Calculated properties

Calculations on a neutral Ag-on-Cl antisite (site 2 of 2) in Ag2PbSnCl6 [R3] (30-atom cell, from the pure elements) with PET-OMat-S (machine-learned potential) yield an energy of formation of 2.89 eV.
Calculations on V_As^0 (site 3 of 3) in Al6PAs5 [C222] (48-atom cell, from the pure elements) with r2SCAN yield an energy of formation of 4.52 eV.